crystal, space group, case, theory, remark, phonon thermal conductivity k_ph at 300 K for a Casimir length of 20 nm [W/(m K)], phonon thermal conductivity k_ph at 300 K for a Casimir length of 100 nm [W/(m K)], phonon thermal conductivity k_ph at 300 K for a Casimir length of 1000 nm [W/(m K)]
4H-SiC, P63mc, "Sn on C's site, 4H polytype, hexagonal (h) C site, neutral, 1e20 defects/cm³, averaged over directions", r²SCAN + T-matrix and Boltzmann transport, this method missed its lab check, 23.7, 48.2, 76.4